1. C40 NbSi2 [P6422]: r²SCAN reflectance at 450 nm 53 %, reflectance at 550 nm 52 %, reflectance at 633 nm 48 %, reflectance at 650 nm 47 %
2. L1₂-ordered Pd3Ag: r²SCAN reflectance at 450 nm 60 %, reflectance at 550 nm 63 %, reflectance at 633 nm 66 %, reflectance at 650 nm 66 %
3. Ca6Si5N2 [Pmmn]: r²SCAN reflectance at 450 nm 34 %, reflectance at 550 nm 35 %, reflectance at 633 nm 33 %, reflectance at 650 nm 33 %
4. tetragonal MgFeCoP2 [I-4m2, tetragonal]: r²SCAN reflectance at 450 nm 34 %, reflectance at 550 nm 44 %, reflectance at 633 nm 58 %, reflectance at 650 nm 59 %
5. Zr5CuAl2 [Pbam]: r²SCAN reflectance at 450 nm 51 %, reflectance at 550 nm 54 %, reflectance at 633 nm 56 %, reflectance at 650 nm 57 %
6. Ti3CP [Cmcm]: r²SCAN reflectance at 450 nm 44 %, reflectance at 550 nm 49 %, reflectance at 633 nm 52 %, reflectance at 650 nm 53 %
7. TiTaSe4 [P2/m]: r2SCAN+rVV10 reflectance at 450 nm 22 %, reflectance at 550 nm 33 %, reflectance at 633 nm 44 %, reflectance at 650 nm 45 %
8. tetragonal YRh2Ga2 [I4/mmm, tetragonal]: r²SCAN reflectance at 450 nm 48 %, reflectance at 550 nm 56 %, reflectance at 633 nm 55 %, reflectance at 650 nm 55 %